First-principles data

InGaNAs (space group P3m1), under uniaxial strain of +2.4% in the [11-20] direction; PBEsol; mean ε<sub>trans</sub> -0.716 %
NaNbN<sub>2</sub> (space group R-3m), under uniaxial strain of +2% in the [1-100] direction; PBE0@PBE; calculated bandgap energy 2.69 eV
ordered ZnS<sub>0.25</sub>Se<sub>0.5</sub>Te<sub>0.25</sub> (space group Pmm2); PBEsol; mean atomic volume 22.8 Å³ per atom
ScIn<sub>3</sub>C<sub>3</sub> (space group P6<sub>3</sub>/mmc); HSE06; calculated bandgap energy 1.00 eV
MoSeTe, 2D slab; PBEsol; unit-cell edge length a 3.380 Å; ⟨d<sub>NN</sub>⟩ 2.586 Å; out-of-plane distance between the outermost atoms 3.474 Å; minimum first-shell distance around Te 2.697 Å; longest Te bond length in the first coordination shell 2.697 Å
C14 TiZn<sub>2</sub> (space group P6<sub>3</sub>/mmc), ε<sub>biax</sub> = +1.5% in the (0001) plane; BLYP; strain-induced change in total energy 3.834 meV per atom; average of the two in-plane principal stresses (tension taken as positive) 2.728 GPa
TaTi3Zn2Si2 (space group Fmm2); PBE; density of states N(E) averaged over approximately E<sub>F</sub> ± 0.4 eV 0.654 states/eV per atom
Mg6Sb3As (space group R-3m); TPSS; mean atomic volume 27.9 Å³ per atom
ordered In<sub>0.4</sub>Ga<sub>0.4</sub>Al<sub>0.2</sub>P (space group C222); HSE06 (remark: doubtful: it includes the strain energy of another functional's geometry); energy relative to the Imm2 ordering 0.310 meV per atom
CaZnO<sub>2</sub> (space group R-3m), ordered, space group R-3m, 38% unlike pairs; rigid-ion Morse (force field); mean atomic volume 11.3 Å³ per atom
ordered Sn<sub>0.5</sub>Ge<sub>0.5</sub>S, 2D slab, uniaxial ΔL/L<sub>0</sub> = +1.5% along the in-plane direction orthogonal to a shortest lattice vector; LDA; conduction band minimum below the vacuum level 4.18 eV
Pd<sub>2</sub>CoNi (space group P-6m2); SevenNet-0 (machine-learned potential) (remark: without LO-TO splitting); highest phonon wavenumber at q = 0 (without LO–TO splitting) 256 cm-1
Cs2Tl2I3Cl3 (space group R3m); LDA; effective mass of electrons 0.23 m₀
Al<sub>4</sub>C<sub>2</sub>Ge (space group R3m), at a pressure of 6 GPa; LAK; density of states N(E) averaged over approximately E<sub>F</sub> ± 0.2 eV 0.220 states/eV per atom
ordered CdSe<sub>0.25</sub>Te<sub>0.75</sub> (space group R3m), ε<sub>biax</sub> = +3% in the (10-10) plane; PBE0; calculated bandgap energy 1.37 eV
wurtzite ZnO (space group P63mc); PBEsol; c<sub>33</sub> 213.8 GPa; c<sub>44</sub> 36.27 GPa; Poisson's ratio (Voigt–Reuss–Hill average) 0.372; longitudinal sound speed in the polycrystalline material 5.928 km s⁻¹; polycrystalline shear wave velocity 2.673 km s⁻¹; elastic-constant Debye temperature T<sub>D</sub> 393.6 K; vs experimental value: C33 209.5 GPa (hexagonal), C44 44.1 GPa (zincite, single crystal, 298 K), Poisson's ratio 0.357 (zincite, polycrystal, 298 K, 99% dense, ultrasonic interferometry), longitudinal speed of sound 6350 m/s, transverse speed of sound 2.84 km/s (293 K), Debye temperature 416 K